First-principles data

tetragonal TaNi3 was studied in DFT-PBEsol (remark: without LO-TO splitting), where its highest optical phonon frequency at Γ equals 254 cm⁻¹. Within DFT-PBEsol, NiRhAl2 (P4/mmm) is found to have a theoretical density of 7.119 g cm⁻³, an average nearest-neighbor distance of 2.537 Å, an average distance d_avg from Ni to the 8 nearest atoms of 2.537 Å and an average distance d_avg from Rh to the 8 nearest atoms of 2.537 Å. HfTa2CN2 (P3m1) (cell parameters taken from HfZr2CN2) was studied in DFT-PBEsol, where its electronic DOS in a window of about ±0.2 eV centered on the Fermi energy equals 0.409 states/eV per atom, its intraband plasma frequency ωp (isotropic average) equals 7.454 eV, its Drude ħω_p (ab-plane component) equals 7.570 eV, its ħω_p,c equals 7.217 eV, its orientation-averaged ρλ product equals 7.261 10⁻¹⁶ Ω m² and its ab-plane ρ × λ equals 7.001 10⁻¹⁶ Ω m². Within WC, TiZr2N3 (P-3m1) is found to have an electronic DOS in a window of about ±0.2 eV centered on the Fermi energy of 0.334 states/eV per atom. NbRu2Al (Fm-3m) was studied in DFT-PBEsol (remark: without LO-TO splitting), where its highest optical phonon frequency at Γ equals 308 cm⁻¹. Within DFT-r2SCAN, rock-salt HfN (Fm-3m) (-0.8% uniaxial strain along [110]) is found to have a softest optical mode frequency at q = 0 (negative if unstable) of 490.1 cm⁻¹. Within DFT-r2SCAN, L11 PtCu (R-3m) (uniaxial [0001] strain of +4.5%) is found to have a phonon contribution to the basal-plane electrical resistivity at 300 K of 3.348 μΩ cm, a 300 K lattice-scattering resistivity along c of 4.849 μΩ cm, an electron-phonon coupling parameter of 0.180 and an electronic mean free path at T = 300 K of 23.37 nm. gallium(III) sulfide (C2/m) was studied in DFT-r2SCAN, where its mean first-shell distance ⟨R⟩ for the S site equals 2.395 Å. Within DFT-PBEsol, Ga3NAs2 (I-4m2) is found to have a GH of 47.83 GPa, an E_VRH of 122.0 GPa, an elastic stiffness constant C11 of 162.4 GPa, an elastic stiffness constant C12 of 48.87 GPa, an elastic stiffness constant C13 of 66.22 GPa and an elastic stiffness constant C33 of 127.3 GPa. Ga2AlP3 (I-4m2) was studied in DFT-PBE, where its cell volume per atom equals 21.2 Å3/atom. MoAu3 (Fm-3m) was studied in WC (remark: not the ground state), where its magnetization M equals 0.16 Bohr magnetons per atom. Within PET-OMat-S (machine-learned potential), Al3NP2 (P3m1) is found to have a GH of 45.37 GPa, an E_VRH of 117.4 GPa, an elastic stiffness constant C11 of 147.5 GPa, an elastic stiffness constant C12 of 58.98 GPa, an elastic stiffness constant C13 of 59.81 GPa and an elastic stiffness constant C33 of 213.6 GPa.